Relaxed structures from a DFT study of an N vacancy near the interface of Al2SiO5 on GaN(0001)

They can include metastable forms and reference structures, such as a clean host or a free molecule. Learned potentials proposed many of the starting structures, and made any amorphous part.

A periodic cell (Al30Ga75H4N74O76Si15, charge +2, net moment 1 μB), relaxed in r2SCAN:
274
Lattice="11.4785 0 0 -0.4415 11.47 0 0.5053 -0.5656 23.5528" pbc="T T T"
N 3.57 0.93 0.032
N 0.968 10.139 0.043
N 0.446 1.67 0.085
N 2.662 3.971 0.077
N 8.035 5.546 0.071
N 10.256 7.837 0.065
N 7.209 8.598 0.062
N 9.36 10.868 0.095
Ga 5.363 1.501 0.503
Ga 3.586 7.538 0.531
Ga 8.447 0.707 0.562
Ga 7.533 3.745 0.591
Ga 4.468 4.522 0.581
Ga 1.372 5.306 0.602
Ga 9.841 5.999 0.605
Ga 6.659 6.821 0.631
Ga 5.814 9.815 0.581
Ga 2.79 10.559 0.595
Ga 2.227 2.199 0.694
Ga 10.678 3.016 0.68
Ga 0.559 8.329 0.653
Ga 8.914 9.072 0.732
Ga -0.352 11.377 0.732
N 8.452 0.682 2.52
N 5.38 1.449 2.484
N 7.571 3.742 2.541
N 3.59 7.562 2.53
N 5.822 9.879 2.539
N 2.275 2.194 2.62
N 10.67 2.982 2.613
N 4.488 4.498 2.55
N 1.397 5.295 2.563
N 9.799 6.033 2.564
N 6.696 6.807 2.584
N 0.537 8.332 2.59
N 8.923 9.096 2.647
N 2.736 10.62 2.56
N -0.367 11.378 2.647
Ga 6.691 0.182 3.183
Ga 3.626 0.926 3.198
Ga 8.891 2.469 3.19
Ga 5.806 3.23 3.175
Ga 2.723 4.004 3.184
Ga 11.121 4.771 3.218
Ga 8.022 5.531 3.19
Ga 4.92 6.292 3.171
Ga 1.86 7.059 3.224
Ga 10.25 7.811 3.229
Ga 7.132 8.59 3.208
Ga 4.054 9.338 3.179
Ga 0.984 10.112 3.236
Ga 9.333 10.889 3.241
Ga 0.51 1.7 3.253
N 6.705 0.176 5.147
N 8.909 2.461 5.147
N 5.819 3.23 5.136
N 2.725 3.994 5.15
N 8.028 5.527 5.147
N 4.931 6.296 5.135
N 4.055 9.352 5.149
N 3.618 0.933 5.17
N 0.52 1.695 5.201
N 11.126 4.756 5.164
N 1.853 7.06 5.176
N 10.243 7.824 5.179
N 7.134 8.593 5.161
N 0.972 10.119 5.189
N 9.346 10.887 5.184
Ga 11.554 -0.091 5.823
Ga 8.467 0.687 5.803
Ga 5.388 1.453 5.774
Ga 2.288 2.217 5.789
Ga 10.671 2.977 5.793
Ga 7.589 3.739 5.767
Ga 4.494 4.516 5.758
Ga 1.411 5.273 5.787
Ga 9.8 6.029 5.774
Ga 6.693 6.804 5.774
Ga 3.626 7.57 5.794
Ga 0.533 8.334 5.81
Ga 8.899 9.096 5.795
Ga 5.813 9.86 5.798
Ga 2.739 10.613 5.809
N 5.389 1.457 7.744
N 7.605 3.731 7.727
N 4.496 4.519 7.715
N 1.418 5.271 7.741
N 9.819 6.016 7.718
N 6.699 6.805 7.733
N 11.546 -0.094 7.792
N 8.482 0.684 7.763
N 2.284 2.212 7.783
N 10.687 2.968 7.754
N 3.632 7.576 7.751
N 0.54 8.345 7.765
N 8.898 9.095 7.751
N 5.812 9.861 7.764
N 2.732 10.622 7.802
Ga 3.629 0.943 8.293
Ga 5.825 3.264 8.328
Ga 8.041 5.536 8.314
Ga 10.233 7.81 8.328
Ga 6.717 0.17 8.361
Ga 0.504 1.685 8.393
Ga 8.93 2.465 8.385
Ga 2.748 4.018 8.364
Ga 11.14 4.749 8.366
Ga 4.94 6.291 8.39
Ga 1.871 7.058 8.364
Ga 7.139 8.58 8.402
Ga 4.06 9.339 8.442
Ga 0.956 10.123 8.433
Ga 9.335 10.858 8.426
N 8.065 5.545 10.247
N 10.234 7.781 10.247
N 6.711 0.189 10.308
O 3.664 1.036 10.304
N 5.831 3.28 10.274
N 2.759 4.014 10.335
N 11.173 4.724 10.341
N 1.88 7.055 10.303
N 0.514 1.662 10.386
N 8.957 2.468 10.369
N 4.941 6.27 10.354
N 7.13 8.575 10.368
N 4.062 9.329 10.421
N 0.914 10.133 10.431
N 9.298 10.847 10.415
Ga 7.614 3.796 10.847
Ga 5.482 1.502 10.872
Ga 2.253 2.273 10.878
Ga 1.443 5.304 10.94
Ga 9.826 6.02 10.863
Ga 6.715 6.771 10.928
Ga 0.502 8.284 10.862
Ga 8.455 0.692 10.995
Ga 10.707 2.976 11.019
Ga 4.521 4.515 11.009
Ga 8.916 9.003 11.029
Ga 5.835 9.875 11.011
Ga 11.469 -0.105 11.061
Ga 3.623 7.522 11.066
Ga 2.709 10.52 11.185
H 9.14 8.753 12.538
O 0.376 7.917 12.634
O 5.546 1.81 12.712
O 2.284 2.091 12.727
O 7.619 3.812 12.698
O 9.814 5.585 12.703
O 6.849 6.379 12.719
O 4.237 4.148 12.848
O 5.933 10.272 12.766
O 8.367 1.035 12.892
O 1.299 5.341 12.858
O 3.543 7.185 12.856
O 11.079 0.322 12.96
O 11.195 3.061 13.011
Al 7.162 2.259 13.394
Al 0.721 1.628 13.51
Al 3.942 1.924 13.503
Al 11.208 4.796 13.465
Al 8.218 5.39 13.529
O 3.72 0.218 13.756
Al 2.351 6.431 13.806
Al 9.51 0.197 14.002
O 1.182 9.945 13.979
Si 0.503 8.496 14.092
Si 6.443 10.006 14.247
O 8.19 10.048 14.168
Si 4.393 4.509 14.409
Al 6.356 6.952 14.351
O 8.125 6.984 14.677
Si 2.191 10.997 14.684
O 5.971 8.559 14.763
O 8.724 4.467 14.945
O 5.629 5.407 14.863
O 1.534 0.862 14.973
O 4.024 2.965 15.013
O 1.424 7.427 14.963
O 10.649 8.221 14.981
Al 8.889 8.528 14.991
O 7.02 2.435 15.059
O 3.108 5.348 15.072
O 11.2 5.269 15.204
O 6.51 -0.351 15.336
O 9.868 0.934 15.531
O 2.964 10.328 15.895
Si 9.798 4.812 16.024
Al 0.082 6.85 16.273
O 8.865 9.275 16.521
Si 6.601 2.54 16.552
O 1.607 2.856 16.749
Al 1.157 0.938 16.763
Al 3.516 2.416 16.823
O 0.376 10.668 16.821
O 5.239 1.664 16.862
O 10.171 3.444 16.857
Al 3.07 5.412 16.889
O 9.756 6.194 16.941
Al 6.245 -0.041 16.995
Al 9.499 1.396 17.166
O 6.632 3.951 17.261
O 1.468 6.001 17.259
O 7.577 1.408 17.44
O 2.787 0.898 17.531
O 3.912 3.998 17.625
O 3.839 6.851 17.634
O 0.247 8.04 17.637
Al 2.977 10.708 17.568
Al 0.243 3.254 17.74
O 6.702 6.861 17.769
Si 8.356 9.674 17.947
O 6.764 10.081 17.908
O 11.3 1.435 17.995
Si 0.471 9.605 18.006
Al 8.44 6.711 18.241
O 4.559 10.929 18.21
O 9.411 -0.232 18.305
Al 2.016 7.441 18.341
O 2.115 9.354 18.343
Si 5.279 6.989 18.523
Al 5.509 4.115 18.595
O 8.624 8.378 18.876
O 9.122 2.521 19.095
O 11.341 4.103 19.2
O 8.809 5.252 19.209
Al 10.784 0.193 19.329
O 4.996 8.366 19.329
Al 5.602 10.037 19.304
O 11.211 10.196 19.282
Al 7.515 1.755 19.434
O 5.262 5.625 19.477
O 6.133 2.807 19.593
Si 9.731 4.018 19.576
O 2.02 6.967 19.961
O 7.147 0.111 20.058
O 10.635 0.939 20.966
O 5.359 10.043 21.131
O 10.052 3.727 21.203
O 1.694 -0.366 21.311
O 7.715 2.127 21.278
O 1.398 2.561 21.29
O 2.3 4.728 21.253
O 9.351 7.234 21.323
O 4.585 2.628 21.406
O 6.619 4.519 21.44
O 0.271 6.022 21.444
Si 2.351 6.367 21.424
O 6.32 7.49 21.354
O 2.889 9.058 21.352
O 8.03 9.807 21.352
Si 6.206 2.973 21.525
Al 0.426 4.218 21.497
Al 5.593 5.901 21.537
O 3.989 6.703 21.467
Al 4.563 8.456 21.52
O 0.198 8.636 21.461
Si 6.774 10.781 21.548
Al 9.43 2.124 21.704
Al 7.906 8.092 21.724
Al 0.815 1.004 21.796
Al 3.021 3.219 21.785
Si 1.48 9.594 21.82
Si 10.842 7.301 21.862
H 4.026 0.364 22.564
H 8.496 4.993 22.602
H 9.861 10.231 22.629
N 7.185 -0.33 23.285
N 2.274 6.523 23.343
N 6.296 2.699 23.399
N 9.433 1.927 23.53
N 11.645 4.16 23.467
N 5.431 5.721 23.527
N 4.598 8.741 23.493

A periodic cell (Al30Ga75H4N74O76Si15, charge +3), relaxed in r2SCAN:
274
Lattice="11.4785 0 0 -0.4415 11.47 0 0.5053 -0.5656 23.5528" pbc="T T T"
N 3.572 0.942 0.046
N 0.454 1.681 0.103
N 2.672 3.984 0.094
N 8.044 5.557 0.081
N 10.262 7.849 0.076
N 7.21 8.608 0.07
N 0.969 10.147 0.055
N 9.361 10.877 0.106
Ga 5.368 1.508 0.506
Ga 3.588 7.549 0.542
Ga 8.445 0.715 0.559
Ga 7.546 3.753 0.591
Ga 4.48 4.531 0.592
Ga 1.387 5.325 0.621
Ga 9.846 6.015 0.622
Ga 6.663 6.832 0.641
Ga 5.815 9.827 0.585
Ga 2.79 10.571 0.607
Ga 2.233 2.213 0.711
Ga 10.686 3.026 0.694
Ga 0.565 8.338 0.668
Ga 8.915 9.082 0.742
Ga -0.35 11.388 0.744
N 8.451 0.696 2.526
N 5.381 1.462 2.495
N 7.575 3.756 2.547
N 3.592 7.579 2.547
N 5.822 9.894 2.549
N 2.277 2.21 2.641
N 10.674 2.997 2.63
N 4.492 4.514 2.567
N 1.402 5.314 2.585
N 9.801 6.051 2.583
N 6.697 6.822 2.598
N 0.539 8.349 2.609
N 2.737 10.636 2.577
N 8.924 9.111 2.661
N -0.366 11.393 2.664
Ga 6.692 0.196 3.192
Ga 3.628 0.941 3.209
Ga 8.891 2.482 3.195
Ga 5.811 3.244 3.181
Ga 2.727 4.021 3.197
Ga 11.123 4.789 3.228
Ga 8.023 5.545 3.198
Ga 4.921 6.31 3.183
Ga 1.863 7.08 3.244
Ga 10.252 7.829 3.244
Ga 7.131 8.606 3.218
Ga 4.056 9.354 3.191
Ga 0.984 10.128 3.25
Ga 9.333 10.905 3.249
Ga 0.511 1.714 3.267
N 6.701 0.192 5.167
N 3.617 0.95 5.195
N 0.518 1.711 5.224
N 8.906 2.479 5.158
N 5.817 3.248 5.151
N 2.724 4.015 5.171
N 11.125 4.777 5.178
N 8.025 5.546 5.161
N 4.927 6.32 5.155
N 1.854 7.087 5.203
N 10.245 7.846 5.201
N 7.129 8.614 5.178
N 4.053 9.373 5.171
N 0.973 10.14 5.211
N 9.347 10.906 5.2
Ga 11.555 -0.076 5.839
Ga 8.466 0.706 5.808
Ga 5.388 1.472 5.784
Ga 2.286 2.238 5.798
Ga 10.667 2.999 5.796
Ga 7.588 3.76 5.773
Ga 4.495 4.539 5.765
Ga 1.407 5.298 5.795
Ga 9.796 6.05 5.782
Ga 6.692 6.823 5.784
Ga 3.626 7.596 5.819
Ga 0.533 8.36 5.833
Ga 8.895 9.116 5.803
Ga 5.808 9.877 5.817
Ga 2.737 10.629 5.823
N 7.597 3.754 7.74
N 4.495 4.548 7.729
N 9.812 6.043 7.73
N 6.694 6.826 7.75
N 11.55 -0.082 7.824
N 8.479 0.703 7.774
N 5.383 1.476 7.775
N 2.279 2.236 7.813
N 10.678 2.994 7.763
N 1.411 5.305 7.754
N 3.631 7.616 7.792
N 0.541 8.384 7.805
N 8.889 9.116 7.763
N 5.796 9.878 7.799
N 2.728 10.645 7.841
Ga 3.621 0.964 8.287
Ga 5.82 3.289 8.333
Ga 8.036 5.558 8.324
Ga 10.227 7.836 8.336
Ga 6.719 0.186 8.371
Ga 0.486 1.709 8.391
Ga 8.92 2.487 8.387
Ga 2.743 4.054 8.356
Ga 11.132 4.778 8.37
Ga 4.937 6.319 8.404
Ga 1.868 7.086 8.384
Ga 7.134 8.598 8.414
Ga 9.329 10.876 8.43
Ga 4.05 9.374 8.495
Ga 0.965 10.154 8.481
N 6.714 0.198 10.323
N 5.81 3.293 10.289
N 2.751 4.054 10.328
N 11.16 4.757 10.347
N 8.055 5.565 10.261
N 1.879 7.09 10.326
N 10.239 7.82 10.254
O 3.631 1 10.402
N 0.482 1.689 10.385
N 8.936 2.486 10.374
N 4.927 6.305 10.376
N 7.119 8.591 10.387
N 9.297 10.86 10.418
N 4.022 9.413 10.533
N 0.975 10.198 10.564
Ga 2.198 2.335 10.842
Ga 5.5 1.516 10.87
Ga 7.602 3.814 10.859
Ga 1.425 5.337 10.948
Ga 9.817 6.057 10.877
Ga 6.708 6.787 10.948
Ga 0.505 8.314 10.894
Ga 8.461 0.709 11.002
Ga 10.675 3.013 11.011
Ga 4.508 4.54 11.006
Ga 8.912 9.021 11.038
Ga 5.848 9.892 11.045
Ga 11.448 -0.074 11.078
Ga 3.61 7.552 11.106
Ga 2.742 10.674 11.224
H 9.144 8.772 12.543
O 0.315 7.795 12.626
O 5.508 1.702 12.738
O 2.203 2.202 12.699
O 7.563 3.785 12.708
O 9.772 5.589 12.707
O 6.816 6.362 12.732
O 4.231 4.028 12.842
O 5.888 10.261 12.804
O 8.349 1.007 12.903
O 1.289 5.3 12.863
O 3.534 7.142 12.885
O 3.346 -0.015 13.05
O 11.053 0.339 12.954
O 11.117 3.08 12.993
Al 3.866 1.994 13.352
Al 7.137 2.22 13.405
Al 0.655 1.679 13.473
Al 11.173 4.806 13.461
Al 8.182 5.366 13.544
Al 2.34 6.374 13.825
O 1.024 9.854 13.933
Al 9.495 0.163 14.013
Si 0.422 8.379 14.084
O 8.179 10.002 14.173
Si 6.439 9.975 14.268
Si 4.384 4.428 14.409
Al 6.316 6.919 14.368
Si 2.09 10.95 14.403
O 8.076 6.94 14.709
O 1.599 0.854 14.825
O 5.611 5.342 14.845
O 5.949 8.534 14.786
O 8.723 4.429 14.935
O 4.008 2.854 14.969
O 1.402 7.378 14.961
O 10.595 8.104 14.991
Al 8.851 8.477 15.029
O 7.021 2.42 15.065
O 3.097 5.262 15.063
O 11.197 5.217 15.21
O 6.537 -0.361 15.341
O 9.909 0.891 15.53
O 3.095 10.524 15.546
Si 9.793 4.753 16.023
Al 11.539 6.786 16.3
O 8.879 9.275 16.53
Si 6.638 2.53 16.567
Al 1.188 0.897 16.666
O 1.618 2.799 16.68
O 0.439 10.617 16.661
Al 3.55 2.357 16.792
O 10.173 3.369 16.826
O 5.282 1.654 16.886
Al 3.076 5.356 16.886
O 9.759 6.13 16.95
Al 6.33 -0.049 17.007
Al 9.543 1.373 17.172
O 1.481 5.963 17.246
O 6.663 3.943 17.27
Al 3.043 10.658 17.291
O 2.818 0.825 17.41
O 7.625 1.391 17.436
O 3.927 3.943 17.597
O 3.863 6.796 17.598
O 0.236 8.011 17.619
Al 0.265 3.198 17.698
O 6.724 6.832 17.777
Si 0.539 9.582 17.879
O 6.809 10.071 17.943
O 11.351 1.383 17.952
Si 8.397 9.648 17.978
O 2.204 9.289 18.071
O 4.569 10.84 18.079
O 9.469 -0.27 18.338
Al 8.456 6.67 18.263
Al 2.054 7.407 18.299
Si 5.289 6.954 18.513
Al 5.52 4.089 18.595
O 8.67 8.339 18.88
O 9.165 2.493 19.098
O 11.365 4.084 19.128
O 8.833 5.218 19.227
O 11.386 10.23 19.183
Al 10.869 0.166 19.323
O 4.987 8.333 19.3
Al 5.568 10.004 19.271
Al 7.548 1.756 19.454
O 5.254 5.597 19.47
O 6.161 2.801 19.601
Si 9.78 3.994 19.564
O 2.036 6.975 19.931
O 7.121 0.127 20.056
O 10.676 0.922 20.957
O 5.342 10.032 21.101
O 10.119 3.714 21.19
O 1.714 -0.358 21.329
O 7.748 2.142 21.284
O 1.417 2.575 21.317
O 2.304 4.743 21.266
O 9.351 7.228 21.341
O 8.015 9.804 21.335
O 4.602 2.655 21.409
O 6.634 4.531 21.448
Si 2.344 6.386 21.412
O 6.316 7.493 21.357
O 2.871 9.031 21.354
Si 6.228 2.984 21.529
O 0.299 6.048 21.452
O 3.988 6.702 21.468
Al 4.557 8.453 21.534
O 0.177 8.664 21.464
Si 6.757 10.778 21.529
Al 0.453 4.231 21.55
Al 5.593 5.902 21.552
Al 9.468 2.117 21.698
Al 7.904 8.092 21.73
Al 0.84 1.014 21.812
Al 3.039 3.239 21.799
Si 1.476 9.599 21.83
Si 10.845 7.315 21.872
H 4.022 0.377 22.578
H 8.505 5.011 22.613
H 9.87 10.237 22.639
N 7.179 -0.328 23.274
N 6.309 2.707 23.405
N 2.281 6.538 23.356
N 9.448 1.934 23.53
N 11.655 4.177 23.496
N 5.435 5.732 23.54
N 4.597 8.753 23.5

A periodic cell (Al30Ga75H4N74O76Si15, charge +1), relaxed in r2SCAN:
274
Lattice="11.4785 0 0 -0.4415 11.47 0 0.5053 -0.5656 23.5528" pbc="T T T"
N 3.569 0.928 0.024
N 0.968 10.138 0.037
N 0.444 1.668 0.076
N 2.659 3.969 0.07
N 8.034 5.545 0.065
N 10.255 7.834 0.06
N 7.209 8.597 0.053
N 9.359 10.867 0.087
Ga 5.361 1.501 0.501
Ga 3.587 7.538 0.529
Ga 8.446 0.706 0.558
Ga 7.531 3.744 0.589
Ga 4.466 4.522 0.579
Ga 1.368 5.302 0.597
Ga 9.841 5.995 0.601
Ga 6.658 6.821 0.627
Ga 0.559 8.327 0.649
Ga 5.814 9.813 0.578
Ga 2.791 10.557 0.591
Ga 2.226 2.196 0.689
Ga 10.676 3.015 0.674
Ga 8.913 9.071 0.728
Ga -0.353 11.375 0.727
N 8.453 0.68 2.512
N 5.38 1.446 2.475
N 7.571 3.739 2.535
N 4.488 4.496 2.542
N 3.591 7.558 2.523
N 5.823 9.876 2.531
N 2.274 2.19 2.61
N 10.67 2.98 2.604
N 1.396 5.292 2.554
N 9.8 6.029 2.558
N 6.697 6.804 2.577
N 0.538 8.329 2.581
N 8.924 9.093 2.639
N 2.737 10.617 2.55
N -0.367 11.374 2.639
Ga 6.692 0.179 3.179
Ga 3.626 0.922 3.196
Ga 0.509 1.696 3.25
Ga 8.891 2.465 3.19
Ga 5.806 3.228 3.173
Ga 2.723 4.001 3.182
Ga 11.121 4.768 3.218
Ga 8.022 5.528 3.19
Ga 4.921 6.289 3.172
Ga 1.86 7.055 3.221
Ga 10.251 7.807 3.227
Ga 7.133 8.587 3.209
Ga 4.054 9.335 3.178
Ga 0.985 10.109 3.234
Ga 9.334 10.885 3.24
N 6.708 0.171 5.135
N 8.911 2.456 5.141
N 5.821 3.228 5.126
N 2.727 3.991 5.139
N 8.03 5.522 5.143
N 4.933 6.29 5.129
N 4.057 9.346 5.139
N 3.62 0.928 5.157
N 0.52 1.69 5.189
N 11.128 4.75 5.159
N 1.855 7.053 5.165
N 10.244 7.819 5.171
N 7.137 8.588 5.155
N 0.974 10.114 5.179
N 9.348 10.881 5.178
Ga 11.558 -0.096 5.825
Ga 8.469 0.681 5.804
Ga 5.391 1.448 5.769
Ga 2.289 2.212 5.786
Ga 10.674 2.97 5.795
Ga 7.59 3.734 5.769
Ga 4.494 4.51 5.761
Ga 1.414 5.268 5.79
Ga 9.803 6.025 5.776
Ga 6.695 6.8 5.777
Ga 3.626 7.565 5.794
Ga 0.536 8.329 5.81
Ga 8.902 9.091 5.798
Ga 5.813 9.855 5.8
Ga 2.741 10.608 5.816
N 5.399 1.452 7.722
N 7.608 3.726 7.722
N 4.498 4.509 7.713
N 1.421 5.261 7.738
N 9.822 6.01 7.715
N 6.702 6.799 7.73
N 3.632 7.566 7.738
N 8.904 9.087 7.749
N 11.551 -0.099 7.78
N 8.486 0.677 7.758
N 2.282 2.21 7.759
N 10.69 2.961 7.752
N 0.545 8.335 7.751
N 5.815 9.856 7.752
N 2.737 10.618 7.787
Ga 3.633 0.941 8.293
Ga 5.828 3.253 8.333
Ga 8.044 5.53 8.315
Ga 10.243 7.806 8.335
Ga 6.716 0.164 8.358
Ga 0.515 1.676 8.394
Ga 8.933 2.457 8.386
Ga 2.749 4.004 8.373
Ga 11.144 4.741 8.368
Ga 4.939 6.286 8.39
Ga 1.874 7.052 8.364
Ga 7.14 8.579 8.406
Ga 9.344 10.853 8.428
Ga 4.058 9.331 8.463
Ga 0.965 10.115 8.457
O 3.7 1.164 10.213
N 8.07 5.536 10.245
N 6.707 0.184 10.301
N 5.849 3.275 10.275
N 2.754 4.009 10.344
N 11.176 4.711 10.341
N 4.948 6.249 10.348
N 1.881 7.042 10.299
N 10.238 7.762 10.253
N 0.528 1.652 10.385
N 8.963 2.46 10.368
N 7.143 8.57 10.368
N 4.077 9.29 10.397
N 0.895 10.103 10.403
N 9.297 10.844 10.411
Ga 7.62 3.789 10.846
Ga 5.466 1.491 10.866
Ga 2.276 2.246 10.886
Ga 1.447 5.299 10.937
Ga 9.83 6.007 10.861
Ga 6.716 6.767 10.915
Ga 0.512 8.29 10.855
Ga 11.493 -0.135 11.043
Ga 8.449 0.681 10.989
Ga 10.72 2.957 11.014
Ga 4.524 4.5 11.004
Ga 3.634 7.524 11.049
Ga 8.925 8.998 11.025
Ga 5.811 9.863 10.999
Ga 2.727 10.5 11.44
H 9.164 8.756 12.537
O 0.431 7.93 12.644
O 5.541 1.808 12.71
O 2.312 2.056 12.747
O 7.622 3.811 12.701
O 9.821 5.575 12.706
O 6.861 6.382 12.71
O 3.562 7.163 12.844
O 5.963 10.278 12.754
O 11.072 0.317 12.948
O 8.364 1.04 12.888
O 4.249 4.149 12.857
O 1.3 5.341 12.86
O 11.214 3.051 13.014
Al 7.154 2.256 13.386
Al 0.731 1.602 13.504
Al 3.961 1.962 13.542
Al 11.217 4.785 13.463
Al 8.221 5.389 13.523
Al 2.34 6.457 13.79
Al 9.517 0.207 13.987
O 1.169 9.984 14.017
O 3.814 0.363 14.146
Si 0.519 8.524 14.099
Si 6.457 10.019 14.238
O 8.205 10.057 14.165
Al 6.367 6.972 14.331
Si 4.394 4.553 14.408
O 8.134 6.994 14.667
O 5.984 8.574 14.759
Si 2.186 11.003 14.772
O 5.633 5.445 14.865
O 1.465 0.851 15.002
O 4.041 3.029 15.042
O 8.716 4.478 14.955
O 1.428 7.443 14.972
O 10.658 8.232 14.979
Al 8.898 8.538 14.975
O 7.019 2.442 15.055
O 3.105 5.386 15.07
O 11.197 5.278 15.203
O 6.535 -0.347 15.339
O 9.85 0.941 15.525
Si 9.796 4.827 16.023
O 2.86 10.18 15.96
Al 0.085 6.868 16.262
Si 6.6 2.55 16.546
O 8.856 9.263 16.519
Al 1.14 0.952 16.78
Al 3.52 2.422 16.802
O 1.604 2.865 16.773
O 5.243 1.67 16.868
O 10.167 3.465 16.869
Al 3.061 5.422 16.885
O 9.752 6.209 16.941
O 0.339 10.689 16.889
Al 6.229 -0.032 16.987
Al 9.489 1.393 17.155
O 6.625 3.96 17.26
O 1.459 6.007 17.264
O 7.577 1.423 17.443
O 2.794 0.891 17.499
O 3.903 4.006 17.632
O 3.828 6.859 17.643
O 0.248 8.048 17.644
Al 2.954 10.688 17.591
Al 11.714 3.27 17.751
O 6.694 6.869 17.77
Si 8.344 9.677 17.938
O 6.753 10.087 17.903
O 11.282 1.451 18.009
Si 0.448 9.609 18.052
Al 8.434 6.721 18.232
O 4.547 10.928 18.207
O 9.398 -0.226 18.293
Al 2.002 7.447 18.349
O 2.084 9.368 18.422
Si 5.271 6.994 18.523
Al 5.497 4.118 18.589
O 8.609 8.387 18.877
O 9.111 2.535 19.109
O 11.335 4.109 19.221
O 8.805 5.266 19.209
Al 10.764 0.196 19.327
O 4.991 8.369 19.334
Al 5.596 10.042 19.299
O 11.156 10.177 19.322
Al 7.506 1.762 19.426
O 5.261 5.628 19.477
O 6.125 2.812 19.591
Si 9.72 4.029 19.583
O 2.016 6.963 19.966
O 7.142 0.115 20.052
O 10.626 0.944 20.965
O 5.357 10.047 21.128
O 10.037 3.736 21.21
O 2.298 4.726 21.248
O 1.691 -0.368 21.304
O 7.704 2.122 21.277
O 1.395 2.557 21.28
O 9.351 7.243 21.316
O 6.321 7.491 21.348
O 8.027 9.812 21.346
O 4.58 2.621 21.403
O 6.617 4.517 21.437
O 0.261 6.017 21.44
Si 2.353 6.363 21.425
O 2.892 9.061 21.351
Si 6.201 2.971 21.522
Al 0.42 4.216 21.483
Al 5.593 5.902 21.532
O 3.989 6.703 21.463
Al 4.564 8.456 21.514
O 0.206 8.628 21.46
Si 6.771 10.786 21.543
Al 9.421 2.128 21.699
Al 7.905 8.097 21.717
Al 0.809 1.001 21.789
Al 3.017 3.216 21.781
Si 1.481 9.593 21.816
Si 10.842 7.299 21.859
H 4.027 0.363 22.556
H 8.496 4.99 22.597
H 9.858 10.23 22.62
N 7.183 -0.328 23.279
N 2.273 6.521 23.336
N 6.292 2.7 23.395
N 9.429 1.927 23.524
N 11.643 4.157 23.457
N 5.431 5.721 23.519
N 4.599 8.739 23.485
